DFT results

According to HSE06, In2Ga3P5 in Cm has a minimum distance from P to its nearest neighbors of 2.359 Å and a d_max from P to its first coordination shell of 2.545 Å.